Simulation summary

r2SCAN+rVV10 gives In4HgP4S (R3m, #160) (at T = 600 K) a lattice thermal conductivity κ_L of 2.0 W m⁻¹ K⁻¹, an isotopically pure lattice thermal conductivity of 2.0 W m⁻¹ K⁻¹, a lattice thermal conductivity of a polycrystal with 100 nm grains of 1.7 W m⁻¹ K⁻¹, a lattice thermal diffusivity of 1.3 mm²/s, a constant-volume heat capacity of 1.58 MJ/(m³ K) and a heat-capacity-weighted anharmonic phonon linewidth as a percentage of frequency of 4.6.